First-principles data

Mg2SnSiN4 (Aem2); SCAN (remark: doubtful); hole effective mass m<sub>h</sub>* harmonically averaged over directions: 0.993 m_e
ScTaO4 (I-4m2), +3% uniaxial strain along [100]; AM05; hole effective mass m<sub>h</sub>* harmonically averaged over directions: 2.300 m_e; E<sub>strained</sub> − E<sub>unstrained</sub>: 11.24 meV/atom; axial stress under uniaxial loading (tensile positive): 8.997 GPa
Cu1 O3 Ta1 (No. 167); PBE (remark: doubtful); hole effective mass m<sub>h</sub>* harmonically averaged over directions: 2.325 m_e
Al1 Nb1 O4 (No. 119); revTPSS; hole effective mass m<sub>h</sub>* harmonically averaged over directions: 2.566 m_e
Na2 Se1 Si1 Zn2 (No. 99); r2SCAN (remark: doubtful); hole effective mass m<sub>h</sub>* harmonically averaged over directions: 0.242 m_e
C2 Si1 Ti1 (No. 8), biaxially strained by -0.8% in the (001) plane; PBE; hole effective mass m<sub>h</sub>* harmonically averaged over directions: 0.890 m_e; E<sub>strained</sub> − E<sub>unstrained</sub>: 1.595 meV/atom; average in-plane stress (tensile positive): -2.717 GPa
cubic SnTiO3 (Pm-3m); r2SCAN+rVV10; hole effective mass m<sub>h</sub>* harmonically averaged over directions: 0.362 m_e
Cd5 Se2 Te3 (No. 119), P = 2 GPa; PBE; hole effective mass m<sub>h</sub>* harmonically averaged over directions: 0.145 m_e